Simulation summary

| formula | space group | functional | remark | result |
|---|---|---|---|---|
| Cs2NaAlCl6 | Fm-3m | time-dependent LDA | - | main peak of electron energy loss by TDDFT 21.8 eV |
| Co3AlO6 | C2/m | r2SCAN | without LO-TO splitting | highest zone-center phonon 653 cm⁻¹ |